Calculated properties

We ran BEEF-vdW on S replacing O (next to 3 Fe and 1 Zn) in Fe3VZn2O8 in R-3m (1/16 substitution) and found that its N(E) within ~0.4 eV of E_F is 0.498 states/eV per atom, its degree of spin polarisation around E_F is -3.29 %, its total spin moment m_s of the cell is 25.69 μ_B and its largest atomic spin magnetic moment is 3.780 μ_B.

We ran r²SCAN on the neutral Ru vacancy in Al3RuTa2 in P6_3/mmc (supercell size: 36 atoms) and found that its N(E) within ~0.4 eV of E_F is 0.610 states/eV per atom.

We ran r²SCAN on neutral antisite Rh on the Au sublattice in Ga2AuRhSr in P4/nmm (supercell size: 30 atoms) and found that its N(E) within ~0.4 eV of E_F is 0.387 states/eV per atom.

We ran GGA-PBEsol on Cu2As2O7 in C2/c (remark: not the ground state; doubtful: the moment doesn't fit the electron count, so bands are partly filled on this k-mesh) and found that its N(E) within ~0.4 eV of E_F is 0.260 states/eV per atom, its degree of spin polarisation around E_F is -4.95 % and its largest atomic spin magnetic moment is 0.549 μ_B.

When a neutral Sb vacancy (4-fold site) in La2ZrRh4Sb3 in P-4m2 (30-atom cell) is calculated with r²SCAN+SOC, the N(E) within ~0.4 eV of E_F is 0.689 states/eV per atom.

When Pb replacing In (next to 6 Pd) in In2Pd3PtY2 in P3m1 (1/8 substitution) is calculated with GGA-PBEsol, the N(E) within ~0.4 eV of E_F is 0.545 states/eV per atom.

We ran HSE on Ga substituting for Pt (next to 6 Pt, 3 Rh and 3 Ru) in Ru3RhPt in P3m1 (16.7% Ga) and found that its N(E) within ~0.4 eV of E_F is 0.749 states/eV per atom.

We ran HSEsol on neutral antisite Al on the Ti sublattice (site 5 of 5) in AlTi in P3m1 (supercell size: 40 atoms) and found that its N(E) within ~0.4 eV of E_F is 0.619 states/eV per atom.

We ran MS0 on Ta3HfSi2 in Fmm2 and found that its N(E) within ~0.4 eV of E_F is 0.548 states/eV per atom.

When Zr5S2 in C2/c is calculated with DFT-LDA, the N(E) within ~0.4 eV of E_F is 0.738 states/eV per atom.

When Sb substituting for Hf in Hf3Zn3N in Fd-3m (1 in 12) is calculated with r²SCAN+SOC, the N(E) within ~0.4 eV of E_F is 0.481 states/eV per atom.

When Ga6Au3Sr2 in P31m is calculated with HSE12s, the N(E) within ~0.4 eV of E_F is 0.360 states/eV per atom.